Calculated properties

formula  case  theory  remark  result
α-quartz SiO2(0001) with a silanol number of 9.7 OH/nm² (all geminal)  etch step (*O)SiF3 + MeOH(g) → *OH + SiF3(OCH3)(g) (MeOH breaking the last Si-O back bond; once the site has reacted with 1 HF), 1.44 nm² surface cell  RPBE//r²SCAN+rVV10  not checked against measurements  E_ads of the reactant (negative if bound) 0.38 eV; E_rxn (non-interacting products minus non-interacting reactants) -0.51 eV; net energy change from separated reactants to separated products at the best site located -0.71 eV; reaction energy before product desorption (relative to isolated reactants) 0.17 eV
Si(111), with one F on each top Si atom  etch step (*Si)3Si• + CH3Cl(g) → (*Si)3SiCl + CH3(g) (the dangling bond taking Cl from CH3Cl), 1.15 nm² cell  r²SCAN+rVV10  not checked against measurements  reactant adsorption energy before reaction (negative means binding) -0.33 eV; energy of the separated products relative to the separated reactants -0.55 eV; ΔE from separated reactants to adsorbed products, prior to desorption -0.64 eV; energy change on desorption of the gaseous product 0.09 eV